First-principles data

1. Mn4Fe6C (Cmmm): r2SCAN shear modulus 69 GPa, Young's modulus 179 GPa
2. tetragonal Li₄BaI₅ (P4/nmm): r2SCAN net moment 0.10 μB per atom
3. tetragonal BaGeP₂ (I-42d), spin polarisation off: PBE energy of formation -0.60 eV per atom
4. BaAgPb (P63/mmc): r2SCAN density 7.47 g/cm³, energy above competing phases 60 meV/atom, cohesive energy 3.04 eV/atom, states at Fermi level 0.57 per eV per atom
5. CaS2O7 (P21): r2SCAN net moment 0.00 μB per atom
6. LiFeRuI6 (P312): r²SCAN+U+rVV10 largest atomic moment 3.83 μB, magnetisation 0.00 T, lead of parallel spins over the best other order -15 meV per magnetic atom
7. cubic Sc₃Sn (Pm-3n): r2SCAN (remark: the magnetic order is undecided) net moment 0.23 μB per atom
8. orthorhombic CeIrAl (Pnma): r2SCAN density 10.10 g/cm³, energy above competing phases -77 meV/atom, cohesive energy 5.83 eV/atom, states at Fermi level 0.97 per eV per atom
9. tetragonal MgF₂ (P4₂/nmc): rev-vdW-DF2 calculated least direct gap 6.71 eV [expt.: MgF2 (P42/mnm): band gap = 12.0 eV]
10. hexagonal BaBeSi (P6₃/mmc): r²SCAN+rVV10 volume 24.1 Å³ per atom
11. tetragonal PbHg₂F₄ (P4/nmm): r2SCAN net moment 0.00 μB per atom
12. monoclinic Fe₅GeTe₂ (Cm): r²SCAN+rVV10 volume 17.9 Å³ per atom
13. orthorhombic Li₂ZnSiSe₄ (Pna2₁): HSEsol calculated least direct gap 3.62 eV, density 3.95 g/cm³
14. trigonal HfZrNi₂P₂ (P-3m1): r2SCAN energy of formation -1.20 eV per atom
15. monoclinic Li₂ZnAl₂S₅ (P2₁): r²SCANh calculated band gap 4.72 eV
16. cubic Sr₃WO₆ (Fm-3m): HSE06 calculated least direct gap 4.33 eV, density 5.90 g/cm³, energy above competing phases 137 meV/atom
17. triclinic NaBaN (P-1): r²SCAN+rVV10 net moment 0.00 μB per atom
18. orthorhombic LaYAl₂O₆ (Pmc2₁): PBE calculated band gap 4.83 eV
19. orthorhombic SrSbAs (Cmcm): r²SCAN+rVV10 density 5.53 g/cm³, energy above competing phases 5 meV/atom, cohesive energy 3.48 eV/atom, states at Fermi level 0.31 per eV per atom
20. orthorhombic Mn₃Co₃B₂ (Amm2), double counting: fixed, kelvin: 600: PBEsol+DMFT at 600 K with a fixed double counting, paramagnetic paramagnet's gap by DMFT 0.0 eV, paramagnet's largest lasting local moment along one axis by DMFT 3.4 μB, largest instantaneous local moment along one axis by DMFT 3.61 μB
21. Lu2AuO2Br3 (P-1): r2SCAN density 6.84 g/cm³, cohesive energy 5.08 eV/atom
22. tetragonal BaPbF₄ (P4/nmm): r²SCAN+rVV10 energy of formation -3.38 eV per atom
23. tetragonal RbCuMnS₂ (I-4m2): r²SCAN linear response magnon bandwidth by linear response 64 meV, Curie-Weiss temperature by linear response -542 K, magnon speed by linear response 26.3 km/s
24. monoclinic Pr₂Ta₂O₇Cl₂ (C2/m): r2SCAN energy of formation -3.28 eV per atom
25. trigonal GeAsTe (P-3m1): r²SCAN+D4 density 5.88 g/cm³, states at Fermi level 0.044 per eV per atom
26. cubic Sr₂RuH₆ (Fm-3m): r2SCAN density 4.29 g/cm³, energy above competing phases -260 meV/atom, cohesive energy 3.36 eV/atom [expt.: density = 4.25 g/cm³ (fluorite-type metal lattice)]
27. hexagonal Mn₄Ni₃Cu₃Ge₂ (P-6m2): r2SCAN net moment 0.00 μB per atom
28. LuRe2 (Fd-3m): r2SCAN net moment 0.00 μB per atom
29. orthorhombic Na₂AuIn (Cmcm): r2SCAN net moment 0.00 μB per atom
30. cubic Na₂Sr₂(O₂)₃ (I2₁3), ion: Na, by: vacancy, directions: 3: r²SCAN (on a learned potential's structures, which DFT didn't relax again where its forces were small, with any size correction from that potential's own relaxations) migration barrier for Na by vacancies in all three directions 0.51 eV
31. triclinic La₃Co₂Ta₂O₁₂ (P1): PBE density 7.18 g/cm³, energy above competing phases 129 meV/atom, cohesive energy 6.64 eV/atom, states at Fermi level 0.40 per eV per atom
32. 1T-HfS₂ (P-3m1): r²SCAN+rVV10 calculated least direct gap 2.19 eV